Simulation summary

Formula; System; Theory; Remark; ¹⁷O C_Q [MHz]; Quadrupolar asymmetry parameter η_Q
reduced-density amorphous InGaZnO4 (ρ = 4.75 g cm⁻³); "O atom (neighbours Zn at 1.92 Å (which has 4 O), In at 2.01 Å (5 O), In at 2.19 Å (2 O); 3.15 Å from the defect) at an O vacancy holding one H (charge -1; as H on metal; the missing O was bonded to 2 In and 1 Ga; nearest metals Ga at 1.9 Å, In at 2.0 Å, In at 3.1 Å, Zn at 3.1 Å and In at 3.8 Å)"; DFT-r2SCAN; "such values missed their lab check; a learned potential made the glass; it may ionize in a larger cell; metals trap two of the electrons, and in HSE06 such forms are almost never as stable as charge +1"; 4.66; 0.62